- amorphous SiO2 with 4.1 OH per nm², MoCl5 adsorbed on a full inhibitor layer of pivalic acid (bound by tBuCOOH + OH* → C5H9O2* + H2O; 2.8 per nm²), less one molecule per cell,, 1.45 nm² cell, gas at 10 Pa: transition-state theory on HSE06-D3(BJ)//r2SCAN+rVV10 (remark: not checked against measurements; one patch of a glass that a learned potential made; the slab has a lower form; with estimated vibrations) log10 θ_eq of the intact molecule at 400 °C, neglecting reactions -5.2
- bare (100) face of TiN, (2,4-dimethylpentadienyl)(ethylcyclopentadienyl)ruthenium adsorbed on a full inhibitor layer of acetic acid (bound by AcOH → C2H3O2* + ½ H2; 5.6 per nm²), 10 Pa gas pressure, 1.78 nm² cell: transition-state theory on r2SCAN+rVV10 (remark: not checked against measurements; its electronic state is in doubt; with estimated vibrations) log10 θ_eq of the intact molecule at 250 °C, neglecting reactions -9.8
- clean (0001) facet of Ru, Hf(NO3)4 adsorbed on a full inhibitor layer of butanethiol (bound by BuSH → C4H9S* + ½ H2; 5.7 per nm²), less one molecule per cell,, 10 Pa gas pressure, 1.57 nm² cell: transition-state theory on optB88-vdW//r2SCAN+rVV10 (remark: not checked against measurements; the adsorbed precursor is ionized, so this holds only at about one per cell; with estimated vibrations) log10 θ_eq of the intact molecule at 250 °C, neglecting reactions -2.1
- a-HfO₂ with a surface OH coverage of 6.7 per nm², HfCl4 adsorbed on a full inhibitor layer of 3-hexyne (bound by hexyne + H* → C6H11*; 2.5 per nm²), less one molecule per cell,, 10 Pa gas pressure, 1.19 nm² cell: transition-state theory on ωB97M-V//r2SCAN+rVV10 (remark: not checked against measurements; one patch of a glass that a learned potential made; with estimated vibrations) log10 θ_eq of the intact molecule at 250 °C, neglecting reactions 0.0
- a-Si₃N₄ with an areal density of 4.3 per nm² for NH₂ and 4.3 per nm² for NH, HfCl4 adsorbed on a full inhibitor layer of 2,2,6,6-tetramethyl-3,5-heptanedione (enol) (bound by Hthd + NH2* → C11H19O2* + NH3; 1.7 per nm²), less one molecule per cell,, 10 Pa gas pressure, 1.16 nm² cell: transition-state theory on ωB97M-V//r2SCAN+rVV10 (remark: not checked against measurements; one patch of a glass that a learned potential made; the reference layer relaxed to a lower form; the slab has a lower form; with estimated vibrations) log10 θ_eq of the intact molecule at 250 °C, neglecting reactions 0.0
- clean (110) facet of W, tetrakis(dimethylamido)hafnium adsorbed on a full inhibitor layer of methanethiol (bound by MeSH → CH3S* + ½ H2; 8.1 per nm²), less one molecule per cell,, 10 Pa gas pressure, 1.48 nm² cell: transition-state theory on rev-vdW-DF2//r2SCAN+rVV10 (remark: not checked against measurements; the reference layer relaxed to a lower form; with estimated vibrations) log10 θ_eq of the intact molecule at 250 °C, neglecting reactions -9.7
- Si₀.₅Ge₀.₅(100)-(2×1) slab with one Cl adsorbed on each atom of the surface dimers, SiH2Cl2 adsorbed, 10 Pa gas pressure, 1.22 nm² cell: transition-state theory on optB88-vdW//r2SCAN+rVV10 (remark: not checked against measurements; one random arrangement of the alloy) log10 θ_eq of the intact molecule at 250 °C, neglecting reactions -9.0
- a-Al₂O₃ with a surface OH coverage of 7.2 per nm², iodoethane adsorbed, 10 Pa gas pressure, 1.11 nm² cell: transition-state theory on r2SCAN+rVV10 (remark: not checked against measurements; one patch of a glass that a learned potential made; the slab has a lower form) log10 θ_eq of the intact molecule at 250 °C, neglecting reactions -6.9
- clean (111) facet of Cu, (cyclopentadienyl)tris(dimethylamido)hafnium adsorbed on a full inhibitor layer of HCOOH (bound by HCOOH → CHO2* + ½ H2; 6.7 per nm²), less one molecule per cell,, 10 Pa gas pressure, 1.48 nm² cell: transition-state theory on r2SCAN+rVV10 (remark: not checked against measurements; the inhibitors move aside, over an unknown barrier; with estimated vibrations) log10 θ_eq of the intact molecule at 250 °C, neglecting reactions -5.6
- hydroxylated (1̄11) surface of monoclinic ZrO₂, with 4.5 bridging OH groups per nm², butanal adsorbed, 10 Pa gas pressure, 1.33 nm² cell: transition-state theory on ωB97M-V//r2SCAN+rVV10 (remark: not checked against measurements; includes a rearrangement of the surface) log10 θ_eq of the intact molecule at 250 °C, neglecting reactions -2.9
- Si(100)-(2×1), with one Cl on each dimer atom, SiH3Cl adsorbed, 1.18 nm² cell, gas at 10 Pa: transition-state theory on r2SCAN+rVV10 (remark: not checked against measurements) log10 θ_eq of the intact molecule at 250 °C, neglecting reactions -9.4
- amorphous MoO3 with 4.1 OH per nm² (a model of molybdenum's native oxide), tetrakis(tert-butoxo)hafnium adsorbed, 1.46 nm² cell, gas at 10 Pa: transition-state theory on HSE06-D3(BJ)//r2SCAN+rVV10 (remark: not checked against measurements; one patch of a glass that a learned potential made) log10 θ_eq of the intact molecule at 250 °C, neglecting reactions -9.7